Computed values

Formula	Space group	Case	Functional	Calculated energy gap [eV]
Ni4 Pt1	I4/m	-3% uniaxial deformation along [110]	r2SCAN	0.0
Ag1 Au2 Ga2 La1	P3̄m1	-	PBEsol	0.0
GeSi3	P3m1	-	B1WC	1.1
ordered ScTe₀.₅S₀.₅	P6₃/mmc	(0001) in-plane biaxial strain of -2.4%	HSE06	0.0